DFT results

When the Al(111)/wz-Al<sub>0.67</sub>Sc<sub>0.33</sub>N(0001)/Al(111) heterostructure under short-circuit conditions (10 cation planes thick, ordered alloy with zigzag chains of the rarer cation, fcc Al strained to fit the film, abrupt single-domain model, at the interface that the polarization points away from) is calculated with r2SCAN+rVV10 (remark: not checked against measurements; an electrode reconstructed), the distance between the film's outermost cation plane and the first electrode plane is 2.59 Å, the intralayer buckling of the electrode's 1st layer is 0.88 Å, the Q<sub>Bader</sub>/A of the electrode's nearer half is 5.68 e/nm², the average Bader charge per N atom in the film's outermost N layer is -2.28 e and the largest outward offset of the film's N from its terminal cation layer is 0.57 Å.
When a shorted capacitor of polar (Pca21) Hf0.5Zr0.5O2 (111) between Ru(0001) electrodes (6 cation planes thick, ordered alloy, hcp Ru strained to fit the film, abrupt single-domain model, polarization counted from cubic fluorite, with 1/2 O removed and 1/2 F added for each outermost cation at its top interface, polarized away from the top interface, at the interface that the polarization points away from) is calculated with r2SCAN+rVV10 (remark: not checked against measurements), the distance between the film's outermost cation plane and the first electrode plane is 2.93 Å, the intralayer buckling of the electrode's 1st layer is 0.17 Å, the Q<sub>Bader</sub>/A of the electrode's nearer half is -0.35 e/nm², the average Bader charge per F atom in the film's outermost F layer is -0.80 e, the average Bader charge per O atom in the film's outermost O layer is -1.26 e and the largest outward offset of the film's F from its terminal cation layer is 0.97 Å.
We ran r2SCAN+rVV10 on (001)-oriented polar orthorhombic Hf<sub>0.5</sub>Zr<sub>0.5</sub>O<sub>2</sub> (space group Pca2_1) between short-circuited (110)-oriented molybdenum electrodes (8 cation planes thick, ordered alloy, bcc Mo strained to fit the film, abrupt single-domain model, polarization counted from cubic fluorite, with Ta in place of all the outermost cations and 1/2 O added for each outermost cation at its top interface, polarized toward the top interface, at the interface that the polarization points toward) (remark: not checked against measurements) and found that its distance between the film's outermost cation plane and the first electrode plane is 2.52 Å, its intralayer buckling of the electrode's 1st layer is 0.38 Å, its Q<sub>Bader</sub>/A of the electrode's nearer half is 2.94 e/nm², its average Bader charge per O atom in the film's outermost O layer is -1.21 e and its largest outward offset of the film's O from its terminal cation layer is 1.01 Å.
We ran r2SCAN+rVV10 on a Pca2_1 Hf<sub>0.5</sub>Zr<sub>0.5</sub>O<sub>2</sub>(001) ferroelectric capacitor with TaN(110) top and bottom electrodes in short circuit (8 cation planes thick, ordered alloy, rock-salt TaN strained to fit the film, abrupt single-domain model, polarization counted from cubic fluorite, at the interface that the polarization points toward) (remark: not checked against measurements; the film reconstructed here) and found that its distance between the film's outermost cation plane and the first electrode plane is 2.23 Å, its intralayer buckling of the electrode's 1st layer is 0.67 Å, its Q<sub>Bader</sub>/A of the electrode's nearer half is 0.33 e/nm², its average Bader charge per O atom in the film's outermost O layer is -1.33 e and its largest outward offset of the film's O from its terminal cation layer is 1.01 Å.
We ran r2SCAN+rVV10 on a shorted PbTiO<sub>3</sub> FeCAP (P4mm phase, (001) orientation) with SrO-terminated SrRuO<sub>3</sub>(001) on both sides (17 cation planes thick, ending in TiO2, at -1% biaxial strain, cubic perovskite SrRuO3 strained to fit the film, abrupt single-domain model, at the interface that the polarization points toward) (remark: not checked against measurements) and found that its distance between the film's outermost cation plane and the first electrode plane is 1.94 Å, its intralayer buckling of the electrode's 1st layer is 0.24 Å, its Q<sub>Bader</sub>/A of the electrode's nearer half is 0.13 e/nm², its average Bader charge per O atom in the film's outermost O layer is -1.28 e and its largest outward offset of the film's O from its terminal cation layer is -0.17 Å.
We ran r2SCAN+rVV10 on the Pt(111)/wz-Al<sub>0.67</sub>Sc<sub>0.33</sub>N(0001)/Pt(111) heterostructure under short-circuit conditions (8 cation planes thick, ordered alloy with zigzag chains of the rarer cation, fcc Pt strained to fit the film, abrupt single-domain model, with 1/3 H added for each outermost cation at its top interface, polarized toward the top interface, at the interface that the polarization points toward) (remark: not checked against measurements) and found that its distance between the film's outermost cation plane and the first electrode plane is 2.48 Å, its intralayer buckling of the electrode's 1st layer is 0.10 Å, its Q<sub>Bader</sub>/A of the electrode's nearer half is -4.87 e/nm², its average Bader charge per H atom in the film's outermost H layer is -0.08 e, its average Bader charge per N atom in the film's outermost N layer is -2.19 e and its largest outward offset of the film's H from its terminal cation layer is 1.79 Å.
We ran r2SCAN+rVV10 on a T-phase (P4mm) PbTiO<sub>3</sub> (001) layer between two grounded Pt (001) contacts (17 cation planes thick, ending in TiO2, fcc Pt strained to fit the film, abrupt single-domain model, with Zr in place of all the outermost cations at its top interface, polarized toward the top interface, at the interface that the polarization points away from) (remark: not checked against measurements) and found that its distance between the film's outermost cation plane and the first electrode plane is 2.39 Å, its intralayer buckling of the electrode's 1st layer is 0.00 Å, its Q<sub>Bader</sub>/A of the electrode's nearer half is 1.85 e/nm², its average Bader charge per O atom in the film's outermost O layer is -1.08 e and its largest outward offset of the film's O from its terminal cation layer is 0.33 Å.
We ran r2SCAN+rVV10 on (001)-oriented polar orthorhombic Hf<sub>0.5</sub>Zr<sub>0.5</sub>O<sub>2</sub> (space group Pca2_1) between short-circuited (110)-oriented tungsten electrodes (8 cation planes thick, ordered alloy, bcc W strained to fit the film, abrupt single-domain model, polarization counted from cubic fluorite, with 1/2 O removed and 1/2 F added for each outermost cation at its top interface, polarized toward the top interface, at the interface that the polarization points toward) (remark: not checked against measurements) and found that its distance between the film's outermost cation plane and the first electrode plane is 2.57 Å, its intralayer buckling of the electrode's 1st layer is 0.31 Å, its Q<sub>Bader</sub>/A of the electrode's nearer half is -1.42 e/nm², its average Bader charge per F atom in the film's outermost F layer is -0.81 e, its average Bader charge per O atom in the film's outermost O layer is -1.26 e and its largest outward offset of the film's F from its terminal cation layer is 0.43 Å.
We ran r2SCAN+rVV10 on a shorted BaTiO<sub>3</sub> FeCAP (P4mm phase, (001) orientation) with SrO-terminated SrRuO<sub>3</sub>(001) on both sides (17 cation planes thick, ending in TiO2, cubic perovskite SrRuO3 strained to fit the film, abrupt single-domain model, with Al in place of all the outermost cations at its top interface, polarized toward the top interface, reached by spontaneous reversal from the opposite polarity, at the interface that the polarization points away from) (remark: not checked against measurements) and found that its distance between the film's outermost cation plane and the first electrode plane is 1.98 Å, its intralayer buckling of the electrode's 1st layer is 0.11 Å, its Q<sub>Bader</sub>/A of the electrode's nearer half is 2.18 e/nm², its average Bader charge per O atom in the film's outermost O layer is -1.31 e and its largest outward offset of the film's O from its terminal cation layer is 0.14 Å.
We ran r2SCAN+rVV10 on a short-circuited RuO<sub>2</sub>(110)/P4mm-BaTiO<sub>3</sub>(001)/RuO<sub>2</sub>(110) heterostructure with O-terminated RuO<sub>2</sub> at both interfaces (11 cation planes thick, ending in BaO, rutile RuO2 strained to fit the film, single domain, at the interface that the polarization points away from) (remark: not checked against measurements; an interface reacted) and found that its distance between the film's outermost cation plane and the first electrode plane is 1.97 Å, its intralayer buckling of the electrode's 1st layer is 0.14 Å, its Q<sub>Bader</sub>/A of the electrode's nearer half is -0.94 e/nm², its average Bader charge per O atom in the film's outermost O layer is -1.10 e and its largest outward offset of the film's O from its terminal cation layer is 1.15 Å.
When a shorted capacitor of tetragonal (P4mm) PbZr0.5Ti0.5O3 (001) between Cu(001) electrodes (17 cation planes thick, ending in PbO, ordered alloy, fcc Cu strained to fit the film, single domain, at the interface that the polarization points away from) is calculated with r2SCAN+rVV10 (remark: not checked against measurements; an interface reacted), the distance between the film's outermost cation plane and the first electrode plane is 2.51 Å, the intralayer buckling of the electrode's 1st layer is 0.28 Å, the Q<sub>Bader</sub>/A of the electrode's nearer half is 2.94 e/nm², the average Bader charge per O atom in the film's outermost O layer is -1.20 e and the largest outward offset of the film's O from its terminal cation layer is 1.45 Å.
When the ZrB<sub>2</sub>/o-ZrO<sub>2</sub>/ZrB<sub>2</sub> stack in short circuit ((001)-oriented Pca2_1 film, B-terminated (0001) electrodes) (8 cation planes thick, AlB2-type ZrB2 strained to fit the film, abrupt single-domain model, polarization counted from cubic fluorite, at the interface that the polarization points away from) is calculated with r2SCAN+rVV10 (remark: not checked against measurements), the distance between the film's outermost cation plane and the first electrode plane is 2.43 Å, the intralayer buckling of the electrode's 1st layer is 0.33 Å, the Q<sub>Bader</sub>/A of the electrode's nearer half is 5.06 e/nm², the average Bader charge per O atom in the film's outermost O layer is -1.58 e and the largest outward offset of the film's O from its terminal cation layer is 1.32 Å.
We ran r2SCAN+rVV10 on a shorted capacitor of tetragonal (P4mm) KNbO3 (001) between Al(001) electrodes (17 cation planes thick, ending in KO, fcc Al strained to fit the film, abrupt single-domain model, at the interface that the polarization points toward) (remark: not checked against measurements; an electrode reconstructed) and found that its distance between the film's outermost cation plane and the first electrode plane is 2.60 Å, its intralayer buckling of the electrode's 1st layer is 1.11 Å, its Q<sub>Bader</sub>/A of the electrode's nearer half is 3.91 e/nm², its average Bader charge per O atom in the film's outermost O layer is -1.50 e and its largest outward offset of the film's O from its terminal cation layer is 0.29 Å.
We ran r2SCAN+rVV10 on a shorted capacitor of monoclinic (P21/c) Hf0.5Zr0.5O2 (001) between Ti-ended TiN(111) electrodes (8 cation planes thick, ordered alloy, clamped to the polar phase's lattice, twofold axis a along the polar phase's long axis, rock-salt TiN strained to fit the film, abrupt single-domain model, at the narrower of its two interfaces) (remark: not checked against measurements; the film reconstructed here) and found that its distance between the film's outermost cation plane and the first electrode plane is 2.65 Å, its intralayer buckling of the electrode's 1st layer is 0.15 Å, its Q<sub>Bader</sub>/A of the electrode's nearer half is 6.01 e/nm², its average Bader charge per O atom in the film's outermost O layer is -1.42 e and its largest outward offset of the film's O from its terminal cation layer is 1.47 Å.
We ran r2SCAN+rVV10 on a shorted capacitor of tetragonal (P4mm) BaTiO3 (001) between Cr(001) electrodes (16 cation planes thick, ending in TiO2 below and BaO above, bcc Cr strained to fit the film, single domain, polarized away from the top interface, at the interface that the polarization points away from) (remark: not checked against measurements; an interface reacted) and found that its distance between the film's outermost cation plane and the first electrode plane is 2.56 Å, its intralayer buckling of the electrode's 1st layer is 0.40 Å, its Q<sub>Bader</sub>/A of the electrode's nearer half is 2.01 e/nm², its average Bader charge per O atom in the film's outermost O layer is -1.25 e and its largest outward offset of the film's O from its terminal cation layer is 0.61 Å.
When a shorted PbZr<sub>0.5</sub>Ti<sub>0.5</sub>O<sub>3</sub> FeCAP (P4mm phase, (001) orientation) with NbO<sub>2</sub>-terminated SrNbO<sub>3</sub>(001) on both sides (17 cation planes thick, ending in PbO, ordered alloy, cubic perovskite SrNbO3 strained to fit the film, abrupt single-domain model, at the interface that the polarization points toward) is calculated with r2SCAN+rVV10 (remark: not checked against measurements), the distance between the film's outermost cation plane and the first electrode plane is 2.10 Å, the intralayer buckling of the electrode's 1st layer is 0.06 Å, the Q<sub>Bader</sub>/A of the electrode's nearer half is 0.08 e/nm², the average Bader charge per O atom in the film's outermost O layer is -1.32 e and the largest outward offset of the film's O from its terminal cation layer is 0.04 Å.
We ran r2SCAN+rVV10 on a polar o-phase (Pca21) Hf<sub>0.5</sub>Zr<sub>0.5</sub>O<sub>2</sub>(001) capacitor with SrO-terminated SrVO<sub>3</sub>(001) top and bottom electrodes shorted together (8 cation planes thick, ordered alloy, cubic perovskite SrVO3 strained to fit the film, abrupt single-domain model, polarization counted from cubic fluorite, at the interface that the polarization points toward) (remark: not checked against measurements; the electrode is strained by up to 6.8%) and found that its distance between the film's outermost cation plane and the first electrode plane is 2.31 Å, its intralayer buckling of the electrode's 1st layer is 0.59 Å, its Q<sub>Bader</sub>/A of the electrode's nearer half is -1.42 e/nm², its average Bader charge per O atom in the film's outermost O layer is -1.34 e and its largest outward offset of the film's O from its terminal cation layer is 0.25 Å.
We ran r2SCAN+rVV10 on a short-circuited capacitor of tetragonal P4mm KNbO<sub>3</sub>(001) with Ir-terminated IrAl(001) electrodes (17 cation planes thick, ending in KO, CsCl-type IrAl strained to fit the film, abrupt single-domain model, at the interface that the polarization points away from) (remark: not checked against measurements; the electrode is strained by up to 6.1%) and found that its distance between the film's outermost cation plane and the first electrode plane is 2.54 Å, its intralayer buckling of the electrode's 1st layer is 0.25 Å, its Q<sub>Bader</sub>/A of the electrode's nearer half is 1.76 e/nm², its average Bader charge per O atom in the film's outermost O layer is -1.10 e and its largest outward offset of the film's O from its terminal cation layer is 0.42 Å.
We ran r2SCAN+rVV10 on (111)-oriented polar orthorhombic HfO<sub>2</sub> (space group Pca2_1) between short-circuited (0001)-oriented ruthenium electrodes (4 cation planes thick, hcp Ru strained to fit the film, abrupt single-domain model, polarization counted from cubic fluorite, at the interface that the polarization points away from) (remark: not checked against measurements) and found that its distance between the film's outermost cation plane and the first electrode plane is 2.91 Å, its intralayer buckling of the electrode's 1st layer is 0.14 Å, its Q<sub>Bader</sub>/A of the electrode's nearer half is 1.32 e/nm², its average Bader charge per O atom in the film's outermost O layer is -1.24 e and its largest outward offset of the film's O from its terminal cation layer is 0.99 Å.
We ran r2SCAN+rVV10 on the NbN/Al<sub>0.67</sub>Sc<sub>0.33</sub>N/NbN stack in short circuit ((0001)-oriented wurtzite film, N-terminated (111) electrodes) (8 cation planes thick, ordered alloy with zigzag chains of the rarer cation, rock-salt NbN strained to fit the film, abrupt single-domain model, at the interface that the polarization points toward) (remark: not checked against measurements; the electrode is strained by up to 5.0%; an electrode reconstructed) and found that its distance between the film's outermost cation plane and the first electrode plane is 1.98 Å, its intralayer buckling of the electrode's 1st layer is 0.08 Å, its Q<sub>Bader</sub>/A of the electrode's nearer half is -3.92 e/nm², its average Bader charge per N atom in the film's outermost N layer is -2.21 e and its largest outward offset of the film's N from its terminal cation layer is -0.48 Å.
We ran r2SCAN+rVV10 on the HfN/Al<sub>0.67</sub>Sc<sub>0.33</sub>N/HfN stack in short circuit ((0001)-oriented wurtzite film, Hf-terminated (111) electrodes) (8 cation planes thick, ordered alloy with zigzag chains of the rarer cation, rock-salt HfN strained to fit the film, abrupt single-domain model, at the interface that the polarization points toward) (remark: not checked against measurements) and found that its distance between the film's outermost cation plane and the first electrode plane is 2.33 Å, its intralayer buckling of the electrode's 1st layer is 0.03 Å, its Q<sub>Bader</sub>/A of the electrode's nearer half is 3.64 e/nm², its average Bader charge per N atom in the film's outermost N layer is -2.24 e and its largest outward offset of the film's N from its terminal cation layer is -0.42 Å.
When a shorted capacitor of wurtzite Al0.67Sc0.33N (0001) between Mo(110) electrodes (8 cation planes thick, ordered alloy with zigzag chains of the rarer cation, bcc Mo strained to fit the film, abrupt single-domain model, with 2/3 N added for each outermost cation at its top interface, polarized toward the top interface, at the interface that the polarization points toward) is calculated with r2SCAN+rVV10 (remark: not checked against measurements), the distance between the film's outermost cation plane and the first electrode plane is 3.09 Å, the intralayer buckling of the electrode's 1st layer is 0.44 Å, the Q<sub>Bader</sub>/A of the electrode's nearer half is 5.57 e/nm², the average Bader charge per N atom in the film's outermost N layer is -1.92 e and the largest outward offset of the film's N from its terminal cation layer is 1.84 Å.
When a shorted capacitor of wurtzite AlN (0001) between Co-ended CoAl(001) electrodes (8 cation planes thick, CsCl-type CoAl strained to fit the film, abrupt single-domain model, at the interface that the polarization points away from) is calculated with r2SCAN+rVV10 (remark: not checked against measurements), the distance between the film's outermost cation plane and the first electrode plane is 2.32 Å, the intralayer buckling of the electrode's 1st layer is 0.22 Å, the Q<sub>Bader</sub>/A of the electrode's nearer half is 3.13 e/nm², the average Bader charge per N atom in the film's outermost N layer is -2.09 e and the largest outward offset of the film's N from its terminal cation layer is 0.65 Å.
When WZ GaN(0001) between (0001)-oriented titanium plates with no voltage across them (8 cation planes thick, hcp Ti strained to fit the film, single domain, at the interface that the polarization points toward) is calculated with r2SCAN+rVV10 (remark: not checked against measurements; an electrode reconstructed; an interface reacted; the film reconstructed here), the distance between the film's outermost cation plane and the first electrode plane is 2.06 Å, the intralayer buckling of the electrode's 1st layer is 3.38 Å, the Q<sub>Bader</sub>/A of the electrode's nearer half is 18.97 e/nm², the average Bader charge per N atom in the film's outermost N layer is -1.71 e and the largest outward offset of the film's N from its terminal cation layer is 3.28 Å.